Simulation summary

| formula | system | method | remark | p contribution to the site's PAW-sphere spin magnetisation [electrons] |
|---|---|---|---|---|
| α-Al2O3 | gallium incorporated on the aluminum sublattice paired with an oxygen interstitial, charge -1, spin 1/2, about C1 symmetry, nucleus: O with 3 Al at 1.85 to 2.05 Å and 1 O at 1.86 Å, part of the defect, 1.86 Å from the atom with the most spin | HSE06 | this charge is never the stable one | 0.392 |